With r²SCAN, we obtain for Ti5TaSn2 (space group I4/mmm) a modulus of rigidity of 38.3 GPa, an E-modulus of 104 GPa, a Poisson's ratio ν of 0.36, a mass per unit volume of 7.54 g/cc, a B of 128 GPa and a universal anisotropy index A^U of 8.7.